Formula, System, Functional, Remark, Result
α-cristobalite SiO2(101) with 4.9 single silanols per nm², "O atom (in H2IO3Si; bonded to H and O; accepting an H bond from O, donating an H bond to O) of the adsorbed product of the step O-SiH2I* + O3 → O-SiHI(OOOH)* (earlier: SiH2I2 binds at O-H and loses I as HI), coverage 0.61 per nm²", HSE06 ΔSCF on r2SCAN+rVV10 geometries, "its lab check passed, but had no case like this; the product may have lower forms", "EB(O 1s) (adsorbate-free surface E_vac = 0, calibrated to one experimental line) 539.86 eV; O 1s relative binding energy (substrate line set to zero) 1.91 eV"
"Si₀.₅Ge₀.₅(100) slab with one Si-bound OH and one Ge-bound H per dimer, alternating between the two sides of the row", "surface O atom (bonded to H and Si, and to B of the adsorbate; level with the adsorbate-free surface's top heavy atom) beside intact adsorbed BF3, coverage 0.82 per nm²", PBEsol ΔSCF on r2SCAN+rVV10 geometries, "its lab check passed, but had no case like this; one random arrangement of the alloy", "EB(O 1s) (adsorbate-free surface E_vac = 0, calibrated to one experimental line) 538.43 eV"
amorphous Al2O3 with 7.2 OH per nm², "O atom (bonded to C and Hf, and to Al of the surface) of intact adsorbed Hf(OiPr)4, coverage 0.45 per nm²", PBEsol ΔSCF on r2SCAN+rVV10 geometries, "its lab check passed, but had no case like this; one small patch, and a learned potential made the glass; the surface is metastable, as it has a lower form", "EB(O 1s) (adsorbate-free surface E_vac = 0, calibrated to one experimental line) 536.35 eV; O 1s relative binding energy (substrate line set to zero) 0.31 eV"
"hydroxylated m-HfO₂(-111) with 2.3 terminal OH, 2.3 bridging OH and 2.3 H₂O per nm²", "surface O atom (bonded to 3 Hf, and to Mg of the adsorbate; 1.8 Å below the adsorbate-free surface's top heavy atom) beside the adsorbed product of the step O-H* + MgCp2 → O-Mg(C5H5)* + CpH, coverage 0.76 per nm²", HSE06 ΔSCF on r2SCAN+rVV10 geometries, "its lab check passed, but had no case like this; the product may have lower forms", "EB(O 1s) (adsorbate-free surface E_vac = 0, calibrated to one experimental line) 534.62 eV; O 1s relative binding energy (substrate line set to zero) -0.11 eV"
"ZrO₂(001) (monoclinic, hydroxylated, bridging OH at 7.5 nm⁻²)", "surface O atom (bonded to 2 Zr, and to Hf of the adsorbate; 0.2 Å below the adsorbate-free surface's top heavy atom) beside the adsorbed product of the step O-H* + O-Hf(NEtMe)3* → (O)2Hf(NEtMe)2* + HNEtMe (earlier: Hf(NEtMe)4 binds at O-H and loses NEtMe as HNEtMe), coverage 0.93 per nm²", r2SCAN ΔSCF on r2SCAN+rVV10 geometries, "its lab check passed, but had no case like this; the product may have lower forms", "EB(O 1s) (adsorbate-free surface E_vac = 0, calibrated to one experimental line) 535.65 eV; O 1s relative binding energy (substrate line set to zero) 0.62 eV; O 1s initial-state shift vs. the substrate line 0.41 eV; O 1s core-level shift from the substrate line (final-state part only) 0.21 eV"
0.25 ML O(fcc)/Ir(111)-(2×2), "surface O atom (bonded to 3 Ir, and to Mo of the adsorbate; 0.1 Å below the adsorbate-free surface's top heavy atom) beside intact adsorbed MoOCl4, coverage 0.98 per nm²", PBEsol ΔSCF on r2SCAN+rVV10 geometries, "its lab check passed, but had no case like this; at best metastable, as a reacted form is lower", BE(O 1s) relative to the Fermi edge with single-line experimental calibration 531.39 eV
"(0001)-oriented wurtzite-phase ZnO, surface-hydroxylated to 5.6 bridging OH groups/nm²", "surface O atom (bonded to H and Zn, and to Sn of the adsorbate; 0.7 Å above the adsorbate-free surface's top heavy atom) beside the adsorbed product of the step O-H* + SnI4 → O-SnI3* + HI, coverage 0.92 per nm²", PBEsol ΔSCF on r2SCAN+rVV10 geometries, "its lab check passed, but had no case like this; the slab has an unscreened polarization field; the slab's own field lowers the top's lines by roughly 0.2 eV against the substrate's; the product may have lower forms", "EB(O 1s) (adsorbate-free surface E_vac = 0, calibrated to one experimental line) 535.48 eV; O 1s relative binding energy (substrate line set to zero) 1.95 eV"
W(110) slab with a p(2×1) array of O adatoms in threefold-coordinated hollows (½ monolayer), "O atom (in OH; bonded to H, and to 3 W of the surface) of the adsorbed product of the step H2O → OH* + H* (H2O dissociates at a bond to H), coverage 0.88 per nm²", r2SCAN ΔSCF on r2SCAN+rVV10 geometries, "its lab check passed, but had no case like this; the product may have lower forms", BE(O 1s) relative to the Fermi edge with single-line experimental calibration 532.44 eV
clean (111)-oriented Cu₂O surface, "O atom (bonded to C, and to Cu of the surface) of intact adsorbed HCOOH, coverage 0.81 per nm²", r2SCAN ΔSCF on r2SCAN+rVV10 geometries, "its lab check passed, but had no case like this; another termination may be more stable; the surface is metastable, as it has a lower form; partly dissociated, with a bond stretched by over 18%; includes a rearrangement of the slab", "EB(O 1s) (adsorbate-free surface E_vac = 0, calibrated to one experimental line) 537.80 eV; O 1s relative binding energy (substrate line set to zero) 2.07 eV; O 1s initial-state shift vs. the substrate line 0.25 eV; O 1s core-level shift from the substrate line (final-state part only) 1.82 eV"
bare TiO₂ anatase (101) surface, "O atom (bonded to H and O, and to Ti of the surface; donating an H bond to O) of intact adsorbed H2O2, coverage 0.86 per nm²", HSE06 ΔSCF on r2SCAN+rVV10 geometries, "less sure, as electrons probably drifted into a level that the hole pulls down", "EB(O 1s) (adsorbate-free surface E_vac = 0, calibrated to one experimental line) 539.99 eV; O 1s relative binding energy (substrate line set to zero) 4.34 eV"
"hydroxylated hexagonal La2O3(0001), with 10.0 OH per nm²", "surface O atom (bonded to 2 H and La; donating an H bond to O; 0.7 Å above the adsorbate-free surface's top heavy atom) beside reacted SiHCl3 (split into Cl2HSi (on O) and Cl (on La)), coverage 0.83 per nm²", HSE06 ΔSCF on r2SCAN+rVV10 geometries, "its lab check passed, but had no case like this; one of several forms of this termination; the surface is metastable, as it has a lower form; other products may be lower; a little less sure, as it converged slowly", "EB(O 1s) (adsorbate-free surface E_vac = 0, calibrated to one experimental line) 536.13 eV"
beta-Ga₂O₃ (010) (clean surface), "surface O atom (bonded to 2 Ga, and to Al of the adsorbate; 0.4 Å above the adsorbate-free surface's top heavy atom) beside reacted AlCl3 (split into AlCl2 (on Ga and O) and Cl (on Ga)), coverage 0.73 per nm²", HSE06 ΔSCF on r2SCAN+rVV10 geometries, "its lab check passed, but had no case like this; the surface is metastable, as it has a lower form; other products may be lower", "EB(O 1s) (adsorbate-free surface E_vac = 0, calibrated to one experimental line) 537.91 eV; O 1s relative binding energy (substrate line set to zero) 1.62 eV"
"Ge(100)-(2×1), with one OH and one H on each dimer, and every OH on the same side of the row", "surface O atom (bonded to H and Ge, and to Zr of the adsorbate; 0.1 Å above the adsorbate-free surface's top heavy atom) beside the adsorbed product of the step O-H* + ZrCl4 → O-ZrCl3* + HCl, coverage 0.78 per nm²", HSE06 ΔSCF on r2SCAN+rVV10 geometries, "its lab check passed, but had no case like this; the product may have lower forms", "EB(O 1s) (adsorbate-free surface E_vac = 0, calibrated to one experimental line) 536.97 eV"
"(111)-oriented CoSi₂ with a bare surface ending in the atomic planes Si, Co, Si", "O atom (in Cl2OW; bonded to W, and to Si and Co of the surface) of reacted WOCl4 (split into Cl2OW (on Co and Si), Cl (on Si) and Cl (on Co and Si)), coverage 0.91 per nm²", r2SCAN ΔSCF on r2SCAN+rVV10 geometries, "its lab check passed, but had no case like this; other products may be lower", BE(O 1s) relative to the Fermi edge with single-line experimental calibration 530.78 eV
bixbyite (Ia-3) In₂O₃ with a hydroxylated (111) face carrying bridging OH at an areal density of 3.4 nm⁻², "surface O atom (bonded to 2 H and In; donating 2 H bonds to O; 0.7 Å above the adsorbate-free surface's top heavy atom) beside reacted hexafluoroacetylacetone (enol) (split into C5HF6O2 (on In) and H (on O)), coverage 0.56 per nm²", HSE06 ΔSCF on r2SCAN+rVV10 geometries, "its lab check passed, but had no case like this; other products may be lower", "EB(O 1s) (adsorbate-free surface E_vac = 0, calibrated to one experimental line) 538.16 eV; O 1s relative binding energy (substrate line set to zero) 4.33 eV"
TiN(001)/amorphous SiO₂/TiN(001) with an excess of 1.7 O atoms nm⁻², added O atom (bonded to 6 Ti at 2.15 to 2.27 Å; 4.2 Å into the electrode from the electrode's outer plane) at O on N's site (4.2 Å into the electrode from the electrode's outer plane) in a stack, r2SCAN ΔSCF, atoms' shifts narrowly missed their lab check; one small model of the interface, "O 1s XPS peak position in binding energy (EF = 0, calibrated to one measured peak) 531.55 eV"